Simulation summary

At the PBE level, a free-standing 2D crystal of MoTe2 (molybdenum ditelluride) shows an electron affinity of 3.80 eV.
According to PBE0@PBE, a free-standing 2D crystal of GeSb2SeTe3 (remark: doubtful) has an electron affinity of 4.56 eV.
According to LAK, a free-standing 2D crystal of Sn2SSe has an electron affinity of 3.01 eV.
According to PBE, a free-standing 2D crystal of ScSbS3 (remark: doubtful) has an electron affinity of 5.26 eV.
At the PBEsol level, a free-standing 2D crystal of PbS (lead sulfide) shows an electron affinity of 2.88 eV.
According to MS2, a free-standing 2D crystal of GeBiInTe4 (remark: doubtful) has an electron affinity of 4.99 eV.
According to r²SCAN, a free-standing 2D crystal of PbO (lead(II) oxide) has an electron affinity of 1.83 eV.
According to HSE06@PBE, a sheet of WSSe (remark: doubtful) has an electron affinity of 2.87 eV.
At the r²SCAN level, a free-standing 2D crystal of SnSe (tin selenide) shows an electron affinity of 3.27 eV.
According to LDA, a sheet of In2TeSe (remark: doubtful) has an electron affinity of 4.69 eV.
At the PBE+D4 level, a sheet of In3Al2GaSe4Te2 (+1.5% uniaxial strain along a shortest lattice vector) shows an electron affinity of 4.09 eV.
According to HSE06@PBE, a free-standing 2D crystal of Bi3SbTe6 (+2% uniaxial strain along the shortest lattice vector) has an electron affinity of 4.41 eV.
At the HSEsol level, a sheet of SnS2 (+2% biaxial strain in its plane) shows an electron affinity of 5.12 eV.
According to r2SCAN+rVV10, a free-standing 2D crystal of BiAsN2F2 has an electron affinity of 3.42 eV.
According to HSEsol, a sheet of BiSbSTe2 (remark: doubtful) has an electron affinity of 5.11 eV.
At the PBEsol level, a free-standing 2D crystal of GaSbSe3 (remark: doubtful) shows an electron affinity of 4.58 eV.
According to HSE06, a free-standing 2D crystal of GeSb2Te4 (GST124) (+1% equibiaxial in-plane strain) (remark: doubtful) has an electron affinity of 4.38 eV.
According to PW91, a free-standing 2D crystal of GeSe (germanium selenide) has an electron affinity of 3.46 eV.
At the PBEsol level, a free-standing 2D crystal of Sn2Pt2S4Te3Se (remark: doubtful: the k-points may have missed a band edge, or a crossing of bands) shows an electron affinity of 4.68 eV.
According to PBEsol, a free-standing 2D crystal of Mg2Cd2I5Cl3 (+2% equibiaxial in-plane strain) has an electron affinity of 4.02 eV.
At the PBE0@PBE level, a sheet of GeSnSe4 (+3.2% biaxial strain in its plane) shows an electron affinity of 5.34 eV.
At the PBE+D3(BJ)+SOC level, a free-standing 2D crystal of InS (indium monosulfide) (-2.4% uniaxial strain along the shortest lattice vector) shows an electron affinity of 4.26 eV.
At the PBE level, a free-standing 2D crystal of molybdenum tungsten sulfide Mo3WS8 (+1.6% equibiaxial in-plane strain) shows an electron affinity of 4.43 eV.
According to PBE+SOC, a free-standing 2D crystal of MoSSe (remark: doubtful) has an electron affinity of 3.58 eV.
According to HSE06, a free-standing 2D crystal of WS2 (tungsten disulfide) (-2% equibiaxial in-plane strain) has an electron affinity of 3.63 eV.
At the MS2 level, a free-standing 2D crystal of HfSnS2Se2 (uniaxially strained in-plane by -1%, normal to a shortest lattice vector) (remark: doubtful) shows an electron affinity of 6.12 eV.
According to PBE0@PBE, a free-standing 2D crystal of Ge2SeTe (uniaxially strained in-plane by +1%, normal to a shortest lattice vector) has an electron affinity of 3.08 eV.
At the HSE06@PBE level, a free-standing 2D crystal of tungsten molybdenum telluride WMoTe4 (uniaxially strained in-plane by -0.75%, normal to a shortest lattice vector) shows an electron affinity of 3.21 eV.
At the LAK level, a free-standing 2D crystal of BiSbI6 shows an electron affinity of 3.61 eV.
At the PBEsol level, a sheet of CeOS (remark: doubtful: the smearing may have much effect on the result) shows an electron affinity of 6.05 eV.
At the PBE level, a free-standing 2D crystal of In4Te2SeS (-1.5% uniaxial strain along the shortest lattice vector) (remark: doubtful) shows an electron affinity of 4.25 eV.
At the PBEsol level, a free-standing 2D crystal of Sb2PCl2I shows an electron affinity of 4.10 eV.